First-principles data

| Compound | System | Theory | pre-recoil Cl–Si bond distance between the kicked species and the surface [angstrom] | Initial Bader charge of the Cl recoil atom [e] |
|---|---|---|---|---|
| Si(100)-2×1 passivated with one OH/H pair per dimer, OH aligned along one side of the row, after OH-to-Cl exchange at 0.8 nm⁻² | recoil ejection of Cl from the surface, chlorine at a depth of 0.14 Å from the slab's highest atom, attached through 1 Cl–Si bond, recoiling perpendicularly outward, 0 K, 1.18 nm² cell | r2SCAN | 2.09 | -0.76 |